Compound	Space group	System	Theory	Remark	Result
Hf2Zr2C3N	R-3m	-0.5% biaxial strain in the (0001) plane	DFT-r2SCAN	-	density of states within about 0.2 eV of the Fermi level 0.140 states/eV per atom; energy relative to the unstrained cell 1.229 meV/atom; mean in-plane stress, positive in tension -2.943 GPa
Pd5PtGeSi2	Amm2	on the lattice of Pd5NiGeSi2	BLYP	-	density of states within about 0.2 eV of the Fermi level 0.217 states/eV per atom
TaWSi4	C2/m	-	TPSS	-	density of states within about 0.2 eV of the Fermi level 0.240 states/eV per atom
SrCaRu2O6	I-42m	(001)-plane biaxial strain: +1%	DFT-PBEsol	-	density of states within about 0.2 eV of the Fermi level 0.764 states/eV per atom; spin polarisation near the Fermi level -21.80 %; largest spin moment on one atom 0.569 μB; energy relative to the unstrained cell 1.398 meV/atom; mean in-plane stress, positive in tension 0.019 GPa
FePtNiGa	F-43m	-	DFT-r2SCAN	-	density of states within about 0.2 eV of the Fermi level 0.803 states/eV per atom; mean Fermi velocity 3.533 10⁵ m/s; spin polarisation near the Fermi level -48.77 %; largest spin moment on one atom 3.228 μB
Nb2CS2	-	nanosheet	DFT-r2SCAN	-	density of states within about 0.2 eV of the Fermi level 0.272 states/eV per atom
Pb3SnO	Pm-3m	-	DFT (LDA)	doubtful	density of states within about 0.2 eV of the Fermi level 0.211 states/eV per atom
Zr2CN	P4/mmm	(001)-plane biaxial strain: +2.4%	DFT-r2SCAN	-	density of states within about 0.2 eV of the Fermi level 0.246 states/eV per atom; mean Fermi velocity 8.312 10⁵ m/s
SiSn	P63/mmc	-	optB88-vdW	-	density of states within about 0.2 eV of the Fermi level 0.529 states/eV per atom; mean Fermi velocity 9.303 10⁵ m/s
Zr3Se	P6322	-	AM05	-	density of states within about 0.2 eV of the Fermi level 0.683 states/eV per atom
SnSi3CGe3	Pmm2	-1.2% biaxial strain in the (001) plane	rSCAN	-	density of states within about 0.2 eV of the Fermi level 0.102 states/eV per atom
AgAl	R-3m	-	DFT (LDA)	-	density of states within about 0.2 eV of the Fermi level 0.311 states/eV per atom; mean Fermi velocity 10.25 10⁵ m/s
TaRu	P4/mmm	pressure: 3 GPa	LAK	-	density of states within about 0.2 eV of the Fermi level 0.881 states/eV per atom; mean Fermi velocity 5.094 10⁵ m/s
Rh2NiCu	Cm	-	DFT (LDA)	-	density of states within about 0.2 eV of the Fermi level 1.459 states/eV per atom; mean Fermi velocity 2.049 10⁵ m/s
Hf2TiNb2N5	Immm	-	DFT-PBE	-	density of states within about 0.2 eV of the Fermi level 0.438 states/eV per atom
TbNi4Si	Cmmm	-	DFT-PBE	-	density of states within about 0.2 eV of the Fermi level 1.403 states/eV per atom; spin polarisation near the Fermi level -56.83 %; largest spin moment on one atom 5.796 μB